Computed values

- C (space group Fd-3m), Hg on C's site, charge +1, spin 3/2, about Td symmetry, nucleus: C with 4 C at 1.52 to 1.54 Å, 3.66 Å from the atom with the most spin, mean of 12 alike: HSE06 hybrid DFT smallest-magnitude principal value of the ¹³C hyperfine tensor 1.63 MHz, ¹³C hyperfine tensor eigenvalue with the second-largest absolute value 1.74 MHz, A(¹³C) principal value (largest in magnitude) 3.37 MHz, core-polarization contribution to the ¹³C isotropic hyperfine coupling constant -0.44 MHz
- initially bare Si(111), with adatoms and rest atoms (2×2), after adsorbing 7.8 I per nm², reaction I(g) → I(surface), 1.53 nm² cell: r²SCAN+rVV10 (remark: this method missed its lab check on metals; a rebuilt layer, which a real surface needn't reach) average reaction energy from zero to this coverage -2.75 eV
- Zn(C2H5)2Cl adsorbed on W(110): rev-vdW-DF2 (remark: this method missed its lab check; a bond is so stretched that an adsorbate may be little more than its pieces; some starts fell apart, so it may be short-lived) reaction energy to form it from solid zinc and gaseous CH₄, HCl and H₂ 1.62 eV
- antipolar orthorhombic (Pbca) Hf0.5Zr0.5O2 with Al on 6.25% of the cation sites and Ta on 6.25% of the cation sites, clamped to the polar phase's (001) plane at -2% biaxial strain, in its own lowest orientation, one quasi-random Hf14Zr14Al2Ta2O64 cell: HSE06 on r²SCAN+rVV10 geometries (remark: not checked against measurements) shift of the highest occupied level from its position in the polar Pca2_1 film, using anion alignment -0.08 eV, conduction band edge relative to that of the polar Pca21 film, with levels aligned at the anions -0.18 eV
- TiN(111) with a full monolayer of NH in the next-layer N positions, reaction N-H* + ZrCp(NMe2)3 → N-Zr(C5H5)(NMe2)2* + HNMe2 (first ligand exchange), surface supercell of 0.93 nm²: RPBE//r²SCAN+rVV10 (remark: r2SCAN+rVV10 missed its lab check on barriers; a lower path may exist; crowded by its periodic images) surface reaction barrier from the adsorbed reactant, E_act 2.71 eV, relative energy of the transition state (zero = separated reactants) 3.41 eV, reverse activation energy from the adsorbed products 0.24 eV
- α-cristobalite SiO₂(101) slab bearing 4.9 single silanols (≡Si-OH) per square nanometer of surface, band of the O-H stretch of weakly hydrogen-bonded OH bonded to Si (the lower in wavenumber of 2 such; 4 modes per cell) at the reacting site before the step O-H* + RuCpEt(CO)2 → O-Ru(C5H5)(CO)2* + C2H6, simulation cell of 1.6 nm²: rev-vdW-DF2 (remark: such values missed their lab check in r2SCAN+rVV10) intensity-weighted mean harmonic frequency 3538 cm⁻¹
- gaseous SiF3(NiPr2), name: (diisopropylamino)trifluorosilane: G0W0@ωB97X-D3(BJ)//ωB97X-D3(BJ) binding energy of occupied level 1, counted from the highest, with levels of like energy grouped 9.3 eV, binding energy of occupied level 2, counted from the highest, with levels of like energy grouped 12.0 eV, binding energy of occupied level 3, counted from the highest, with levels of like energy grouped 12.4 eV, binding energy of occupied level 4, counted from the highest, with levels of like energy grouped 13.2 eV, binding energy of occupied level 5, counted from the highest, with levels of like energy grouped 13.8 eV, binding energy of occupied level 6, counted from the highest, with levels of like energy grouped 14.0 eV
- amorphous ternary oxide containing indium and zinc in a mole ratio of 1 to 2, Zn atom (bonded to 3 O and 1 H; to 4 O without the defect; 1.83 Å from the defect) at an O vacancy holding one H (charge +1; as H on metal; the missing O was bonded to 4 Zn; nearest metals Zn at 1.9 Å, Zn at 1.9 Å, Zn at 2.4 Å, Zn at 3.1 Å and Zn at 3.2 Å): r2SCAN meta-GGA (remark: not checked against measurements; a learned potential made the glass; without the cell's charged background, about 0.2 eV higher per unit of positive charge; with the core hole its sign may differ) Zn 1s binding energy shift in the initial-state approximation, relative to the Zn mean in the pristine film 0.67 eV, initial-state contribution to the Zn 1s binding energy shift, referenced to the same atom with no defect present 0.71 eV
- otherwise H-covered 3C-SiC(001)-2×1, reaction Cl* → Cl(g) (desorption of a radical) at a surface Si atom, a neighbouring Si bears H, 1.52 nm² cell: ωB97M-V//r²SCAN+rVV10 (remark: not checked against measurements) desorption energy (E_des) 4.72 eV
- cubic Sc₂O₃ (space group Ia3̄, cubic), point defect Pb_Sc, Wyckoff 8a site with 6 O neighbours, mean distance 2.12 Å, under the most favourable growth conditions, Δμ_Pb = -1.39 eV and Δμ_Sc = -8.01 eV relative to the elemental phases: r²SCAN with HSE06 band edges (remark: not checked against measurements) formation energy at the VBM for charge state +1 -1.33 eV, formation energy at the VBM for charge state 0 1.70 eV, formation energy at the VBM for charge state -1 4.37 eV, formation energy ΔEf with the Fermi level at the center of the bandgap 1.51 eV
- reaction Mo(PhEt)2* → Mo(cyclo[C(CHCH3)CHCHCHCHCH])(PhEt)* + H* on Mo(110) precovered with 9.1 CO per nm², 1.75 nm² cell, PhEt: ethylbenzene: RPBE//rev-vdW-DF2 (remark: any barrier to entering the layer is left out) transition-state energy relative to the gas-phase reactant 2.53 eV
- amorphous ternary oxide containing indium and gallium in a mole ratio of 1 to 1, H atom (neighbours Ga at 1.64 Å (which has 4 O), In at 2.14 Å (5 O); nearest O at 2.49 and 2.56 Å) at an O vacancy with one H 3.2 Å away (charge 0; as H on metal; the missing O was bonded to 1 In and 2 Ga; the metals nearest to the vacant site are In at 1.6 Å, Ga at 2.0 Å, Ga at 2.7 Å, Ga at 3.5 Å and In at 3.7 Å): HSE06 on r²SCAN geometries (remark: not checked against measurements; a learned potential made the glass; this form is never the stable one in HSE06) isotropic ¹H HFCC 12.8 MHz, smallest-magnitude principal value of the ¹H hyperfine tensor 10.8 MHz, middle eigenvalue of the ¹H hyperfine matrix (ordered by magnitude) 11.4 MHz, largest-magnitude principal value of the ¹H hyperfine tensor 16.3 MHz
- Co/Si-terminated CoSi₂(110) with adsorbed SiClF₃: optB88-vdW//rev-vdW-DF2 (remark: the same calculation in rev-vdW-DF2 missed its lab check on binding energies) adsorption Gibbs free energy ΔG_ads(T, p) at T = 200 °C and p = 10 Pa, harmonic approximation 0.79 eV, adsorption Gibbs free energy ΔG_ads(T, p) at T = 300 °C and p = 10 Pa, harmonic approximation 1.01 eV, adsorption Gibbs free energy ΔG_ads(T, p) at T = 400 °C and p = 10 Pa, harmonic approximation 1.24 eV
- bare β-Si3N4(0001), gain peak (mostly the antisymmetric C-H stretch of CH3 bonded to N; the higher in wavenumber of 2 such) in the infrared difference spectrum (after less before, reacting groups only, field normal to the surface, 20 cm-1 line width) of the step SiMe3(NMe2) → SiMe3* + NMe2*, 1.5 nm² cell: r²SCAN+rVV10 (remark: such values missed their lab check in r2SCAN+rVV10; the product may have lower forms) ω_harm 3088 cm⁻¹
- amorphous Ru72Si18N10, melt-quenched, atoms at rest: r²SCAN + Kubo-Greenwood on PBEsol geometries (remark: this method missed its lab check on glasses; quenched so fast that a real film may be bonded otherwise; a learned potential made the glass) zero-temperature resistivity 141 uOhm cm
- As dangling bond backed by one each of Al, Ga and In, with an O atom added, near the interface of Al₂O₃ on As-terminated In₀.₅Ga₀.₅As(001), 0.8 Å from interface 2 on the In₀.₅Ga₀.₅As side, bottom As-terminated In₀.₅Ga₀.₅As(001) surface in contact with Al₂O₃: HSE06 hybrid DFT (remark: one site in one model; the site was built around H, so may be tight; a lower structure may be missing; the passivant also bonds to other atoms; not checked against measurements) energy released on binding a free O atom, with the defect in charge state -1 both before and after 5.88 eV, BE w.r.t. free O atom (positive = bound, EF at In₀.₅Ga₀.₅As CB edge) 5.88 eV
- wurtzite GaN (space group P63mc), S on N's site next to Zn on Ga's site, charge 0, atom: S with 3 Ga at 2.23 to 2.24 Å and 1 Zn at 2.27 Å, part of the defect: r²SCAN ΔSCF (remark: such values missed their lab check, which had only other elements) S 2p XPS chemical shift vs. S on the N site (q = +1) -0.70 eV, S 2p BE shift due to initial-state effects, relative to the S-on-N defect at q = +1 -0.73 eV, S 2p XPS shift due to final-state effects (referenced to sulfur substituting for nitrogen in the +1 charge state) 0.03 eV
- amorphous ternary oxide containing indium and zinc in a mole ratio of 1 to 5, O atom (neighbours Zn at 2.11 Å (which has 5 O), In at 2.15 Å (5 O), In at 2.19 Å (6 O), In at 2.25 Å (6 O)), defect-free, quenched sample 1, rearranged to a lower-energy structure, broadened by 1 eV, energy axis aligned to the experimental ZnO peak: LAK with a full core hole on r²SCAN geometries (remark: not checked against measurements; a learned potential made the glass) O K-edge absorption intensity at the top of peak 1 of 3 (as a cross section) 1.03 Mb, cross section at the 2nd of 3 maxima in the O K-edge NEXAFS 0.78 Mb, O K-edge XANES peak cross-section (peak 3 of 3) 0.52 Mb
- amorphous In2O3, In atom (bonded to 5 O; 3.15 Å from the defect) at interstitial H (charge -1; as H on metal; nearest metals In at 2.1 Å, In at 2.2 Å, In at 2.4 Å, In at 2.5 Å and In at 3.2 Å): r2SCAN meta-GGA (remark: not checked against measurements; a learned potential made the glass; usually not the lowest form at this charge; includes a lasting rearrangement of the glass; without the cell's charged background, about 0.2 eV higher per unit of positive charge; with the core hole its sign may differ) In 1s binding energy shift in the initial-state approximation, relative to the In mean in the pristine film -0.10 eV, initial-state contribution to the In 1s binding energy shift, referenced to the same atom with no defect present -0.01 eV
- a-InGaZnO (In:Ga:Zn = 4:1:1), O atom (bonded to 4 In; 3.37 Å from the defect) at an O vacancy with one H 2.9 Å away (charge -1; as H on metal; the missing O was bonded to 3 In and 1 Zn; the metals nearest to the vacant site are In at 1.9 Å, In at 2.1 Å, Zn at 2.2 Å, In at 2.2 Å and In at 3.6 Å): LAK on r²SCAN geometries (remark: such values missed their lab check; a learned potential made the glass; it may ionize in a larger cell; metals trap two of the electrons, and in HSE06 such forms are almost never as stable as charge +1) C_Q (e²qQ/h) of ¹⁷O -2.78 MHz
- 1H-MoS₂ monolayer (free-standing) with one upper-face S replaced by O, plus one Cl atom, from-above landing site: r²SCAN+rVV10 highest harmonic vibrational frequency of the guest (sheet fixed) 170 cm⁻¹
- a-InGaZnO₄ (cooling rate 3 K/ps), O atom (bonded to 1 In, 1 Ga and 1 Zn; 2.58 Å from the defect) at interstitial H (charge -1; as a hydroxyl; nearest metals Ga at 2.3 Å, Zn at 2.4 Å, Zn at 2.5 Å, Zn at 2.6 Å and In at 2.6 Å): r2SCAN meta-GGA (remark: such values missed their lab check; a learned potential made the glass; it may ionize in a larger cell; metals trap two of the electrons, and in HSE06 such forms are almost never as stable as charge +1) C_Q (e²qQ/h) of ¹⁷O 5.17 MHz, η (EFG) 0.15
- ZnO:Ca (41.7 cat%), layered hexagonal structure with the layers fixed flat, stress-free, Zn₂₈Ca₂₀O₄₈ SQS supercell, one configuration: r²SCAN+rVV10 volume/cation 26.41 Å3, c/a ratio 1.267
- HfO₂(001) (monoclinic), hydroxylated, 7.6 bridging OH·nm⁻², ordered monolayer of the aminosilane C22H49NSi (O-H* + R-SiMe2(NMe2) → O-SiMe2R* + HNMe2, R = octadecyl), surface density 2.53 molecules per nm², 2 in each cell: rev-vdW-DF2 (remark: not checked against measurements) monolayer formation energy per molecule from the uncoated substrate and the vapor (negative values favorable) -2.05 eV, area-normalized reaction energy with respect to the uncoated substrate and the vapor (negative values favorable) -5.2 eV/nm²
- Ge(100)-(2×1), with one H on each dimer atom, etch step (*Ge)2(*GeH)Ge• + SF4(g) → (*Ge)2(*GeH)GeF + SF3(g) (the dangling bond taking F from SF4), 1.28 nm² cell: r²SCAN+rVV10 (remark: a structure isn't fully relaxed) post-reaction outward dipole of the simulation cell minus that of the pre-reaction surface (any gas-phase product excluded) -0.20 e Å
- IrO₂ (space group P4₂/mnm, tetragonal), Mn impurity, chemical potentials bounded by the elemental phases or spontaneous vacancy formation, competing compounds not considered: r2SCAN meta-GGA (remark: this method missed its lab check; this route is in doubt) activation energy for Ir-vacancy-mediated diffusion at equilibrium under Ir-rich conditions, referenced to the most stable site 8.41 eV, activation energy for Ir-vacancy-mediated diffusion at equilibrium under O-rich conditions, referenced to the most stable site 5.56 eV
- hydroxylated wurtzite ZnO(0001) (5.6 bridging OH/nm²), Sn atom (in C8H21N2Sn; bonded to 2 N and C, and to 2 O of the surface) of the adsorbed product of the step O-H* + Sn(tBu)(NMe2)3 → O-Sn(tBu)(NMe2)2* + HNMe2, adsorption density 0.92 nm⁻²: r²SCAN on r²SCAN+rVV10 geometries (remark: the slab has an unscreened polarization field; the product may have lower forms) ground-state Bader charge of Sn 2.04 e, Sn Bader charge (core-hole state, incl. hole charge) 2.20 e, number of electrons gained by the adsorbate on core-hole formation from Bader analysis, which overestimates the charge transfer 0.34
- α-Al₂O₃(0001) hydroxylated to 15.3 bridging OH/nm², reaction O-H* + O-Ga(OH)2* → (O)2Ga(OH)* + H2O (condensation; following O-H* + GaMe3 → O-GaMe2* + CH4 and then O-GaMe2* + H2O → O-GaMe(OH)* + CH4 and then O-GaMe(OH)* + H2O → O-Ga(OH)2* + CH4; the grafted Ga is bonded to one O and one OH of the surface), simulation cell of area 1.37 nm²: r²SCAN+rVV10 (remark: charges from the smooth valence density) atoms-in-molecules (Bader) charge on the reacting gallium in the activated complex 1.92 e, atoms-in-molecules (Bader) charge on the reacting hydrogen in the activated complex 0.63 e
- CH₃CH₂I* → C₂H₅* + I* on EtCp-precovered Rh(111) (1.9 EtCp/nm²), A = 1.57 nm²: rev-vdW-DF2 length of the breaking C-I bond in the transition state 2.87 Å, ν_imag of the transition state (magnitude, slab frozen) 281 cm⁻¹, Q_ads^TS (Bader, net) -0.06 e, ΔZPE‡ (forward) -0.09 eV
- cleavage of chlorine from surface-bound SiCl₃I, with SiCl₂I and Cl both staying adsorbed, on Mo₅Si₃(110) terminated by silicon: RPBE//rev-vdW-DF2 (remark: DFT didn't follow the whole path) transition-state energy relative to the gas-phase reactant 0.70 eV
- single Ni adatom on a free-standing 2H WSe₂ monolayer with 2% in-plane biaxial compression: r²SCAN+rVV10 + spin-orbit coupling (remark: such values missed their lab check) (+1/0) level relative to the valence band maximum -0.35 eV, (+1/0) level's depth below the conduction band minimum 1.77 eV, vacuum-referenced (+1/0) charge transition level -5.38 eV
- borosilicate glass with an atomic ratio B:Si = 4:15 (modeled as Si₃₀B₈O₇₂), reaction Si-O + HCl → Si-Cl + H-O of one molecule with one Si-O bond, for one representative 1.62 Å Si–O bond, attacked Si coordinated by 4 O, leaving O by 2 Si, Si–O–Si angle 151°: PBE0-D3(BJ) on r²SCAN+rVV10 geometries (remark: the same calculation in r2SCAN+rVV10 missed its lab check on reaction energies; the glass is a bond-switching model) energy of the product minus that of the free molecule plus the empty glass 1.21 eV